First-principles data

r2SCAN+rVV10 predicts that the reaction Mg-O-H* + LaCp3 → Mg-O-La(C5H5)2* + CpH (next cycle's ligand exchange; following O-H* + MgCp2 → O-Mg(C5H5)* + CpH and then O-Mg(C5H5)* + H2O → O-Mg(OH)* + CpH; the grafted Mg is bonded to two O and one OH of the surface) on α-cristobalite SiO₂(101) surface with 4.9 single silanol groups/nm² (A_cell = 1.63 nm²) (remark: the reference surface relaxed to a lower form; the starting fragment isn't quite the equation's) has a newly formed La–O bond distance in the final state of 2.39 Å. HSE06 on r2SCAN geometries gives a Ga atom (bonded to 4 O at 1.83 to 1.92 Å) in In-Ga-Zn oxide (amorphous, 1:3:6 metal atomic ratio) (quenched structure 8, no defects) (remark: such values missed their lab check; a learned potential made the glass) a ⁷¹Ga NMR quadrupolar coupling parameter C_Q of 16.2 MHz.